Task: estimate the PBE0-D3(BJ)//ωB97X-D3(BJ) result for the gas-phase dissociation FeCpCl(CO) → FeCpCl + CO (remark: not checked against measurements; a ground state's spin is unsure).
Answer: bond dissociation energy at 0 K 0.34 eV

Q: What does HSE06-D3(BJ)//r2SCAN+rVV10 give for the reaction La(OCH3)* + F* + CH3OH(g) → La(OCH3)2* + HF(g) at a top La atom (originally bonded to 9 F) on LaF3(0001) (periodic surface cell, 1.33 nm² in area) (remark: not checked against measurements)?
A: The ΔE_rxn for the ligand-uptake step is 0.45 eV.

Q: What does rev-vdW-DF2 give for N2 on Si-terminated hexagonal MoSi2(10-11) (remark: the surface itself rearranges)?
A: The ΔZPVE on adsorption is 0.06 eV, the net charge of the adsorbed species by Bader analysis is -0.72 e, the Δφ on adsorption at 1.07 nm² per adsorbate is -0.14 eV and the highest-frequency harmonic mode of the adsorbate is 1777 cm⁻¹.

Task: estimate the r2SCAN+rVV10 result for the point defect Ru(W) in 2H-tungsten diselenide (remark: the spin is unsure; a lower state may be missing).
Answer: unpaired electron count at charge -1 1 and Ru site-projected magnetic moment inside the PAW augmentation sphere, defect charge -1 0.29 μB

Task: estimate the r2SCAN+rVV10 result for an O atom (in C2H6AlO3; bonded to O and Al; accepting an H bond from O) of the adsorbed product of the step O-AlMe2* + O3 → O-AlMe(OOOMe)* (earlier: AlMe3 monomer binds at O-H and loses Me as CH4) on hydroxylated α-Al2O3(0001) surface with 15.3 bridging OH groups per nm² (coverage 0.73 × 10¹⁴ cm⁻²) (remark: the product may have lower forms).
Answer: O–O bond length 1.43 Å, bond length d(O-Al) 1.85 Å, d(H···A) of the H-bond accepted from O 1.83 Å and height relative to the topmost heavy atom of the surface before adsorption 2.2 Å

Q: What does HSE06 on r2SCAN geometries give for an O atom (bonded to 1 In and 2 Zn; to 1 In and 3 Zn without the defect; 3.57 Å from the defect) at interstitial H (charge -1; as a hydroxyl; nearest metals Ga at 2.3 Å, Zn at 2.5 Å, Zn at 2.6 Å, In at 3.0 Å and Zn at 3.1 Å) in non-crystalline InGaZnO4 formed by cooling at 3 kelvin per picosecond (remark: such values missed their lab check; a learned potential made the glass; it may ionize in a larger cell; metals trap two of the electrons, and in HSE06 such forms are almost never as stable as charge +1)?
A: The ¹⁷O C_Q is 3.39 MHz.

Q: What does r²SCAN give for Al substituting for Ti at the coincidence interface of C54 TiSi2(001) with Ru(0001) (one solute per 0.79 nm² of interface, 1:3 commensurate surface cells, twist angle 29.9°, in-plane strains of 2% and 1.4% in Ru, axes chosen so that a < b < c) (remark: not checked against measurements; an idealized interface, with no sites tried inside the Ru)?
A: The impurity segregation energy at the most favourable site with respect to a substitutional lattice site in bulk TiSi2 (negative = exothermic) is -1.84 eV.

Q: What does PBE0-D3(BJ)//ωB97X-D3(BJ) give for dissociative ionization of gaseous AlCl(NH2)2 to AlCl(NH2)⁺ + NH2 + 2e⁻ by electron impact (remark: not checked against measurements)?
A: The 0 K thermochemical threshold energy is 11.75 eV.